Calculated properties

| crystal | space group | case | functional | remark | result | experiment |
|---|---|---|---|---|---|---|
| Co₂AlGe₂ | #164 | under biaxial strain of +2% in the (0001) plane, other dimensions fixed | DFT-r2SCAN | - | mean nearest-neighbour distance 2.377 Å; d_min(Ge–first shell) 2.352 Å; maximum distance from Ge to its first-shell neighbors 2.873 Å | - |
| Pt8AgAu | P2/m | - | EAM (force field) | - | shear modulus (VRH average) 50.49 GPa; E_Hill 140.9 GPa; Hill-averaged Poisson ratio 0.395; longitudinal sound velocity v_l (polycrystalline) 3.800 km s⁻¹; polycrystalline shear wave velocity 1.581 km s⁻¹; elastic Debye temperature θ_D 214.3 K | - |
| Ti₃MgC | #221 | at the lattice parameters of Ti₃AlC | DFT (LDA) | - | wavenumber of the lowest-lying optical phonon at the Brillouin zone centre (negative if imaginary) 223.1 cm-1 | - |
| disilicon dinitride oxide | #36 | +1.5% equibiaxial strain in (001) | PET-OMAD-S (machine-learned potential) | - | lattice thermal conductivity (κ_xx + κ_yy + κ_zz)/3 at 300 K 75.06 W/m-K; mean phonon thermal conductivity κ_ph at 300 K, excluding phonon-isotope scattering 76.28 W/m-K | - |
| Mg2SiO4 | I-42d | - | r2SCAN+rVV10 | doubtful: it includes the strain energy of another functional's geometry | ΔE (vs. Fd-3m phase) 27.28 meV per atom | - |
| InGa₃As₄ | #6 | - | N12-SX | - | calculated energy band gap 0.9 eV | In0.25Ga0.75As (alloy, F-43m): band gap = 1.18 eV (film, strained on GaAs, optical measurement) |
| Ga₃BP₄ | #160 | - | DFT-PBEsol | doubtful | ε_s 12 | - |
| MoRu3 | P63/mmc | - | SevenNet-l3i5 (machine-learned potential) | - | cell volume per atom 14 Å3/atom | - |
| Cs4Au2BiSb | Amm2 | - | DFT-r2SCAN | - | density 5.981 g/cm^3; mean nearest-neighbour distance 3.179 Å; a 7.379 Å; length of lattice vector b 11.82 Å; unit-cell edge length c 7.998 Å; average distance from the Bi site to its 2 nearest neighbors 2.751 Å | - |
| YGaF₆ | #225 | +1% equibiaxial strain in (001) | DFT-r2SCAN | - | wavenumber of the lowest-lying optical phonon at the Brillouin zone centre (negative if imaginary) 27.40 cm-1; direction-averaged optical dielectric constant 1.961; long-wavelength refractive index n_∞ averaged over polarisation directions 1.401; birefringence (n_e − n_o) -0.001 | - |
| TlCdRhBr₆ | #149 | - | PET-MAD-S 1.6 (machine-learned potential) | without LO-TO splitting | highest Γ-point phonon frequency 237 cm-1 | - |
| KMg₄SbBi₂ | #123 | ε_[001] = +1.6%, uniaxial | DFT-PBEsol | - | cell volume per atom 31 Å3/atom | - |
| PbGe₈Si₃ | #156 | - | DFT-PBEsol | without LO-TO splitting | highest Γ-point phonon frequency 378 cm-1 | - |
| Sr₂PtCo₃ | #166 | - | DFT-HSE06 | - | enthalpy of formation -0.2 eV per atom | - |
| Cd2Zn5S4Se3 | R3m | - | DFT-PBEsol | without LO-TO splitting | highest Γ-point phonon frequency 326 cm-1 | - |
| Rh₂MnAl | #123 | - | DFT-PBEsol | - | density of states within about 0.2 eV of the Fermi energy 0.443 states/eV per atom; average Fermi velocity 3.024 10⁵ m/s; degree of spin polarisation around E_F 81.74 %; largest atomic spin magnetic moment 3.425 Bohr magnetons | - |